First-principles data

Task: estimate the r²SCAN on r²SCAN+rVV10 geometries result for a surface W atom (bonded to 10 W, and to O of the adsorbate; 0.2 Å above the adsorbate-free surface's top heavy atom; one of 3 alike) beside intact adsorbed Hf(OMe)4 on bare W(110) (coverage 0.88 per nm²).
Answer: Bader charge on W in the ground state 0.34 e, W Bader charge (core-hole state, incl. hole charge) -0.24 e and max–min spread in initial-state W 4f7/2 chemical shifts among like atoms 0.22 eV